{"formula": "BiSbSeTe2", "sg": "P2/m, no. 10", "xc": "r²SCAN+D3(BJ)", "electron effective mass m* [m₀]": 0.10}
{"formula": "AgAuCu2La4Se8", "sg": "P2, no. 3", "xc": "GGA-PBEsol", "electron effective mass m* [m₀]": 0.38}
{"formula": "Mg2Cd2SSeTe2", "sg": "Pmm2", "xc": "GGA-PBEsol", "electron effective mass m* [m₀]": 0.14}
{"formula": "La2BiAlO6", "sg": "R-3", "xc": "GGA-PBE", "electron effective mass m* [m₀]": 0.87}